DFT results

Compound & Symmetry & System & Theory & Remark & Result \\
\hline
wurtzite InN & P6_3mc, hexagonal & silicon dopant on a nitrogen site (Si_N), μ_Si = -2.71 eV and μ_N = -0.2 eV, referenced to the elements & r2SCAN with HSE06 band edges + a hydrogenic model with r2SCAN's band mass & an unsure finite-size correction; not checked against measurements & formation energy with Fermi level at valence band top (charge +1) 3.55 eV; formation energy with Fermi level at valence band top (charge 0) 4.23 eV \\
BiSbTe3 & P2/m & Zn on Sb's site, an ordered alloy, in the growth that favours it most, with chemical potentials relative to the elements of -1.07 eV for Zn and -0.33 eV for Sb & r2SCAN+rVV10 with HSE06 band edges & an unsure finite-size correction; not checked against measurements & formation energy with Fermi level at valence band top (charge +1) 1.31 eV; formation energy with Fermi level at valence band top (charge -1) 0.75 eV; formation energy with Fermi level in mid gap 0.45 eV \\
galena (PbS) & - & zirconium dopant on a lead site (Zr_Pb), growth conditions chosen to minimise the dopant's formation energy, chemical potentials of -2.82 eV (Zr) and 0 eV (Pb) referenced to the elements & r2SCAN+rVV10 with HSE06 band edges & not checked against measurements & formation energy with Fermi level at valence band top (charge +2) -1.06 eV; formation energy with Fermi level in mid gap -0.26 eV \\
t-HfO2 & - & lithium dopant on a hafnium site (Li_Hf), growth conditions chosen to minimise the dopant's formation energy, chemical potentials of -2.84 eV (Li) and -9.07 eV (Hf) referenced to the elements & r2SCAN with HSE06 band edges & not converged with the cell's size; not checked against measurements & formation energy with Fermi level at valence band top (charge +2) 1.83 eV; formation energy with Fermi level at valence band top (charge +1) 2.59 eV; formation energy with Fermi level at valence band top (charge 0) 4.59 eV; formation energy with Fermi level at valence band top (charge -1) 5.57 eV; formation energy with Fermi level at valence band top (charge -2) 7.70 eV; formation energy with Fermi level at valence band top (charge -3) 8.71 eV \\
Ga3AlP4 & P-43m & Ca on Ga's site, an ordered alloy, in the growth that favours it most, with chemical potentials relative to the elements of -2.4 eV for Ca and -0.81 eV for Ga & r2SCAN with HSE06 band edges & not converged with the cell's size; not checked against measurements & formation energy with Fermi level at valence band top (charge 0) 2.97 eV; formation energy with Fermi level at valence band top (charge -1) 3.34 eV; formation energy with Fermi level in mid gap 2.20 eV \\
Mg3CdTe4 & P-43m & Co on Mg's site, an ordered alloy, in the growth that favours it most, with chemical potentials relative to the elements of 0 eV for Co and -1.75 eV for Mg & r2SCAN+rVV10 with HSE06 band edges & not checked against measurements & formation energy with Fermi level at valence band top (charge 0) 0.59 eV; formation energy with Fermi level at valence band top (charge -1) 2.75 eV; formation energy with Fermi level in mid gap 0.59 eV \\
GaAl7N8 (gallium aluminum nitride) & Cm, monoclinic & chromium in an interstitial position (Cr_i), atomically ordered alloy, growth limit most favourable to defect formation, chromium chemical potential of -0.46 eV measured from the element & r2SCAN with HSE06 band edges & a lower state may be missing; not checked against measurements & formation energy with Fermi level at valence band top (charge -1) 13.69 eV; formation energy with Fermi level at valence band top (charge -2) 18.53 eV \\
luzonite AlGa3As4 & P-43m, cubic & manganese dopant on an aluminum site (Mn_Al), ordered phase of the alloy, optimal growth conditions for incorporation, chemical potentials of -1.03 eV (Mn) and -1.25 eV (Al) relative to their elemental references & r2SCAN with HSE06 band edges & the defect may not keep this charge in a larger cell; not checked against measurements & formation energy with Fermi level at valence band top (charge +2) 1.93 eV; formation energy with Fermi level at valence band top (charge -2) 3.99 eV \\
Al7BN8 & Cm, monoclinic & tantalum in an interstitial position (Ta_i), atomically ordered alloy, growth limit most favourable to defect formation, tantalum chemical potential of -0.86 eV measured from the element & r2SCAN with HSE06 band edges & a lower state may be missing; the guest may have taken a host atom's site; the host itself is unstable; the chemical potentials are unsure; not checked against measurements & formation energy with Fermi level at valence band top (charge +2) -0.59 eV \\
Al4Sb3As & P-43m & Hf on Al's site, an ordered alloy, in the growth that favours it most, with chemical potentials relative to the elements of -1.61 eV for Hf and -0.48 eV for Al & r2SCAN+rVV10 with HSE06 band edges + a polaron self-interaction correction & not checked against measurements & formation energy with Fermi level at valence band top (charge 0) 2.64 eV \\
HfZrO4 (hafnium zirconium oxide) & Cmmm, orthorhombic & palladium in an interstitial position (Pd_i), dopant-favourable growth limit, μ_Pd − μ_Pd(elemental) = 0 eV & r2SCAN with HSE06 band edges & a lower state may be missing; an unsure finite-size correction; not checked against measurements & formation energy with Fermi level at valence band top (charge +4) -4.75 eV \\
c-BN & - & platinum dopant on a boron site (Pt_B), chemical potentials referenced to the elemental phases & HSE06 & not converged with the cell's size; a hybrid suits this metal reservoir poorly; not checked against measurements & formation energy with Fermi level at valence band top (charge -3) 26.98 eV \\
3R-MoS2 & R3m, rhombohedral & zirconium dopant on a molybdenum site (Zr_Mo), chemical potentials referenced to the elemental phases & HSE06 & a hybrid suits this metal reservoir poorly; not checked against measurements & formation energy with Fermi level at valence band top (charge -2) 0.00 eV \\
InAl3As4 & P-43m & interstitial Pd, an ordered alloy, in the growth that favours it most, with chemical potentials relative to the elements of -0.75 eV for Pd & r2SCAN with HSE06 band edges & a lower state may be missing; the defect may not keep this charge in a larger cell; not checked against measurements & formation energy with Fermi level at valence band top (charge -1) 4.02 eV \\
rhombohedral BaTiO3 & R3m & Au on Ba's site, in the growth that favours it most, with chemical potentials relative to the elements of 0 eV for Au and -5.79 eV for Ba & r2SCAN with HSE06 band edges & not checked against measurements & formation energy with Fermi level at valence band top (charge +3) 0.38 eV; formation energy with Fermi level at valence band top (charge +2) 0.73 eV; formation energy with Fermi level at valence band top (charge +1) 1.10 eV; formation energy with Fermi level at valence band top (charge 0) 3.47 eV; formation energy with Fermi level at valence band top (charge -1) 4.92 eV; formation energy with Fermi level in mid gap 2.94 eV \\
rhombohedral YOF & R-3m & Pt on Y's site, in the growth that favours it most, with chemical potentials relative to the elements of 0 eV for Pt and -8.07 eV for Y & r2SCAN with HSE06 band edges & not checked against measurements & formation energy with Fermi level at valence band top (charge +3) -0.55 eV; formation energy with Fermi level at valence band top (charge +2) 0.02 eV; formation energy with Fermi level at valence band top (charge +1) 1.42 eV; formation energy with Fermi level at valence band top (charge 0) 3.11 eV; formation energy with Fermi level at valence band top (charge -1) 5.18 eV; formation energy with Fermi level at valence band top (charge -2) 9.80 eV \\
Ge4Se3S & P-1, triclinic & zinc dopant on a germanium site (Zn_Ge), ordered alloy, 2i site, 1 S + 2 Se nearest neighbours at a mean 2.53 Å, under the growth conditions most favourable to the defect, Δμ_Zn = -1.35 eV, Δμ_Ge = 0 eV & r2SCAN+rVV10 with HSE06 band edges & not checked against measurements & formation energy with Fermi level at valence band top (charge 0) 0.92 eV; formation energy with Fermi level at valence band top (charge -1) 2.50 eV; formation energy with Fermi level at valence band top (charge -2) 3.27 eV; formation energy with Fermi level in mid gap 0.92 eV \\
In3AlAs4 (indium aluminum arsenide) & P-43m, cubic & rhodium dopant on an indium site (Rh_In), ordered phase of the alloy, optimal growth conditions for incorporation, chemical potentials of -1.31 eV (Rh) and -0.5 eV (In) relative to their elemental references & r2SCAN+rVV10 with HSE06 band edges & not checked against measurements & formation energy with Fermi level at valence band top (charge +2) 2.16 eV; formation energy with Fermi level at valence band top (charge +1) 2.29 eV; formation energy with Fermi level at valence band top (charge 0) 2.71 eV; formation energy with Fermi level at valence band top (charge -1) 3.66 eV; formation energy with Fermi level in mid gap 2.71 eV \\
Dy2O3 & Ia-3 & Zn on Dy's site, on the 8a site with 6 O neighbours at a mean 2.28 Å, in the growth that favours it most, with chemical potentials relative to the elements of -2.18 eV for Zn and -7.83 eV for Dy & r2SCAN with HSE06 band edges & a lower state may be missing; the guest's 4f shell is frozen; not checked against measurements & formation energy with Fermi level at valence band top (charge -1) 3.92 eV; formation energy with Fermi level at valence band top (charge -3) 14.70 eV; formation energy with Fermi level in mid gap 1.19 eV \\
α-SnO & - & silicon in an interstitial position (Si_i), dopant-favourable growth limit, μ_Si − μ_Si(elemental) = -3.29 eV & r2SCAN+rVV10 with HSE06 band edges & an unsure finite-size correction; a lower state may be missing; not checked against measurements & formation energy with Fermi level at valence band top (charge +2) 4.40 eV \\
orthorhombic Ta2Bi2SrO9 & Cmc2_1, orthorhombic & boron dopant on a strontium site (B_Sr), growth conditions chosen to minimise the dopant's formation energy, chemical potentials of -3.26 eV (B) and -5.01 eV (Sr) referenced to the elements & r2SCAN with HSE06 band edges & not checked against measurements & formation energy with Fermi level at valence band top (charge +1) -0.83 eV; formation energy with Fermi level in mid gap 1.05 eV \\
α-Si3N4 & - & yttrium dopant on a silicon site (Y_Si), Wyckoff position 6c, coordinated by 4 N at an average distance of 1.74 Å, most favourable growth conditions, Δμ_Y = -3.22 eV and Δμ_Si = -1.6 eV relative to the elemental phases & r2SCAN with HSE06 band edges & not converged with the cell's size; not checked against measurements & formation energy with Fermi level at valence band top (charge -2) 12.44 eV \\
YAG (yttrium aluminium garnet) & - & Al-site Bi, 16a site, 6-fold coordinated by O, average neighbour distance 1.92 Å, at the chemical potentials giving the lowest formation energy, μ_Bi = 0 eV and μ_Al = -5.19 eV referenced to the elements & r2SCAN with HSE06 band edges & not checked against measurements & formation energy with Fermi level at valence band top (charge +2) -2.51 eV; formation energy with Fermi level at valence band top (charge +1) -0.13 eV; formation energy with Fermi level at valence band top (charge 0) 2.34 eV; formation energy with Fermi level in mid gap 2.34 eV \\
ZrO2 (zirconium oxide) & P4_2/nmc, tetragonal & indium dopant on a zirconium site (In_Zr), growth conditions chosen to minimise the dopant's formation energy, chemical potentials of -2.98 eV (In) and -8.96 eV (Zr) referenced to the elements & r2SCAN with HSE06 band edges & not checked against measurements & formation energy with Fermi level at valence band top (charge +1) 0.30 eV \\
MgZnO2 & Pmc21 & K on Zn's site, an ordered alloy, in the growth that favours it most, with chemical potentials relative to the elements of -1.68 eV for K and -2.18 eV for Zn & r2SCAN with HSE06 band edges + a polaron self-interaction correction & the host itself is unstable; the chemical potentials are unsure; not converged with the cell's size; not checked against measurements & formation energy with Fermi level at valence band top (charge 0) 2.78 eV \\
tausonite (TiSrO3) & - & cobalt dopant on a strontium site (Co_Sr), growth conditions chosen to minimise the dopant's formation energy, chemical potentials of 0 eV (Co) and -4.79 eV (Sr) referenced to the elements & r2SCAN with HSE06 band edges & not converged with the cell's size; not checked against measurements & formation energy with Fermi level at valence band top (charge +3) -1.27 eV \\
As2Se3 & C2/m, monoclinic & tantalum in an interstitial position (Ta_i), dopant-favourable growth limit, μ_Ta − μ_Ta(elemental) = -2.43 eV & r2SCAN+rVV10 with HSE06 band edges & a lower state may be missing; not checked against measurements & formation energy with Fermi level at valence band top (charge +4) 0.42 eV \\
ScAl7N8 (scandium aluminum nitride) & Cm, monoclinic & manganese dopant on a scandium site (Mn_Sc), ordered phase of the alloy, optimal growth conditions for incorporation, chemical potentials of -0.43 eV (Mn) and -3.33 eV (Sc) relative to their elemental references & r2SCAN with HSE06 band edges & the host itself is unstable; the chemical potentials are unsure; not checked against measurements & formation energy with Fermi level at valence band top (charge +2) -3.52 eV; formation energy with Fermi level at valence band top (charge +1) -2.01 eV; formation energy with Fermi level at valence band top (charge 0) 0.11 eV; formation energy with Fermi level at valence band top (charge -1) 2.99 eV; formation energy with Fermi level at valence band top (charge -2) 9.05 eV; formation energy with Fermi level in mid gap 0.11 eV \\
tetragonal PbTiO3 & P4mm & interstitial K, in the growth that favours it most, with chemical potentials relative to the elements of -1.68 eV for K & r2SCAN with HSE06 band edges + a hydrogenic model with r2SCAN's band mass & a lower state may be missing; not checked against measurements & formation energy with Fermi level at valence band top (charge 0) 5.67 eV \\
rhombohedral Sb2Te3 & R-3m & Be on Sb's site, in the growth that favours it most, with chemical potentials relative to the elements of -0.92 eV for Be and -0.33 eV for Sb & r2SCAN+rVV10 with HSE06 band edges + a hydrogenic model with r2SCAN's band mass & an unsure finite-size correction; not checked against measurements & formation energy with Fermi level at valence band top (charge 0) 0.76 eV \\
zinc-blende GaP & F-43m, cubic & potassium dopant on a gallium site (K_Ga), growth conditions chosen to minimise the dopant's formation energy, chemical potentials of -0.75 eV (K) and -0.6 eV (Ga) referenced to the elements & r2SCAN with HSE06 band edges & not converged with the cell's size; not checked against measurements & formation energy with Fermi level at valence band top (charge 0) 4.36 eV; formation energy with Fermi level at valence band top (charge -1) 5.16 eV; formation energy with Fermi level at valence band top (charge -2) 6.46 eV; formation energy with Fermi level in mid gap 4.03 eV \\
CuAu-I AlGaAs2 & - & nickel dopant on an aluminum site (Ni_Al), ordered phase of the alloy, optimal growth conditions for incorporation, chemical potentials of -0.36 eV (Ni) and -1.02 eV (Al) relative to their elemental references & r2SCAN with HSE06 band edges & an unsure finite-size correction; not checked against measurements & formation energy with Fermi level at valence band top (charge -3) 6.11 eV \\